We ran r2SCAN on a Zn atom (bonded to 4 O; 4.00 Å from the defect) at an O vacancy holding one H (charge +1; as H on metal; the missing O was bonded to 1 In, 1 Ga and 1 Zn; nearest metals Ga at 1.7 Å, Zn at 2.0 Å, In at 2.3 Å, Ga at 2.8 Å and Ga at 3.3 Å) in low-density non-crystalline InGaZnO4 (mass density 5.53 g/cm³) (remark: such values missed their lab check; a learned potential made the glass; includes a lasting rearrangement of the glass) and found that its ⁶⁷Zn quadrupole coupling constant (C_Q) is 40.1 MHz and its EFG asymmetry parameter η is 0.22.